DFT results

Li2GeZrSe4 (P2/m), P substituting for Se (next to 2 Ge, 3 Li and 1 Zr), 6.25% P by DFT-HSE06 => calculated widest gap near the Fermi level 0.232 eV, calculated gap between filled and empty levels 0.000 eV
BaV3O8 (P21/m), Sr substituting for Ba, 1 in 4 by DFT-HSE06 (remark: doubtful: it includes the strain energy of another functional's geometry) => substitution energy 0.58 eV